Calculated properties

Crystal & Space group & Theory & Remark & Energy relative to the composition-weighted average of HfO$_2$ and ZrO$_2$ in their Pnma forms [meV per atom] \\
\hline
HfZr$_3$O$_8$ & Pm, monoclinic & HSE06 hybrid DFT & doubtful: it includes the strain energy of another functional's geometry & 0.525 \\